Simulation summary

We ran vdW-DF-cx on As4Se3 (space group R-3m) (at 4.5 GPa) and found that its calculated electronic band gap is 0.00 eV.
We ran PET-OMAD-S (machine-learned potential) on In₃Ga₃Al₂N₈ (space group No. 160) and found that its average volume per atom is 12.6 A^3/atom.
We ran r2SCAN meta-GGA on CrIr (space group No. 51) and found that its lowest zone-center optical phonon frequency (negative if imaginary) is -34.79 cm-1.
When CuAl₂AsS₂ (space group No. 119) is calculated with evGW0@r2SCAN, the calculated electronic band gap is 1.79 eV.
We ran HSE06+D3(BJ) on TiPtSSe₃ (space group No. 6) (under biaxial strain of +1.5% in the (100) plane) and found that its calculated electronic band gap is 0.21 eV.
We ran DFT (PBEsol) on Ti2GaP (space group R-3m) and found that its average volume per atom is 16.0 A^3/atom.
When KAgGa2S4 (space group I-42m) is calculated with SevenNet-0 (machine-learned potential), the average volume per atom is 24.8 A^3/atom.
We ran MACE-MPA-0 (machine-learned potential) on ZnCdGeSiAs₄ (space group No. 82) and found that its K_0 is 58 GPa.
We ran DFT (PBEsol) on YTeI (space group P4/nmm) and found that its K_0 is 53 GPa.
We ran r2SCAN+D4 on ZnMg₃SeS₃ (space group No. 25) and found that its mean electronic dielectric constant ε_∞ is 4.284 and its long-wavelength index of refraction (isotropic average) is 2.070.
We ran r2SCAN meta-GGA on Nb4CN2 (space group I-4m2) and found that its heat of formation is -0.97 eV atom⁻¹.
We ran PBEsol+SOC on Ru2NiGa (space group P4/mmm) and found that its density of states within about 0.2 eV of the Fermi energy is 0.961 states/eV per atom.